Simulation summary

DFT (PBEsol) gives InGa₂Al₂As₅ (R3m) a directionally averaged hole effective mass (harmonic mean) of 0.117 m₀.

DFT (PBEsol) predicts that ordered Na₀.₅Li₀.₅Cl (P4/mmm) (remark: doubtful) has a directionally averaged hole effective mass (harmonic mean) of 1.173 m₀.

vdW-DF-cx predicts that BN (P-6m2) (remark: doubtful) has a directionally averaged hole effective mass (harmonic mean) of 0.910 m₀.

DFT (LDA) predicts that SiSe₂ (silicon diselenide) (Fdd2) has a directionally averaged hole effective mass (harmonic mean) of 1.842 m₀.

DFT (PBE) gives Rb2Au2IBr5 (P1) a directionally averaged hole effective mass (harmonic mean) of 0.230 m₀.

DFT (PBEsol) gives B₄P₃N (P-43m) a directionally averaged hole effective mass (harmonic mean) of 0.266 m₀, a Hill shear modulus of 184.8 GPa, a polycrystalline Young's modulus (Hill) of 421.7 GPa, a largest normal-mode wavenumber at the simulation cell's Brillouin-zone center of 868.3 cm^-1 and an excess enthalpy over a mechanical mixture of F-43m BN and F-43m BP of 342.1 meV/atom.

DFT (PBEsol) predicts that ordered Al₀.₅Ga₀.₅F₃ (P4/mmm) (remark: doubtful) has a directionally averaged hole effective mass (harmonic mean) of 3.103 m₀.

DFT (PBEsol) gives Cu₂InAlO₄ (P-3m1) (remark: doubtful) a directionally averaged hole effective mass (harmonic mean) of 3.166 m₀, an elastic tensor component C12 of 85.74 GPa, an elastic tensor component C13 of 111.4 GPa, a ν (Hill average) of 0.357 and a longitudinal acoustic velocity (polycrystalline average) of 6.055 km s⁻¹.

DFT (LDA) gives Sc₂ZnO₄ spinel a directionally averaged hole effective mass (harmonic mean) of 0.940 m₀.

DFT (PBEsol) predicts that In₂Al₂Se₃S₃ (C2) has a directionally averaged hole effective mass (harmonic mean) of 0.602 m₀ and an excess enthalpy over a mechanical mixture of R32 InAlS₃ and R32 InAlSe₃ of 7.847 meV/atom.

DFT (r2SCAN) gives ordered Mg₀.₂₅Cd₀.₇₅O (Amm2) a directionally averaged hole effective mass (harmonic mean) of 0.475 m₀.

DFT (LDA) predicts that Sc₂Ge₂SeS₄ (P3m1) has a directionally averaged hole effective mass (harmonic mean) of 0.533 m₀.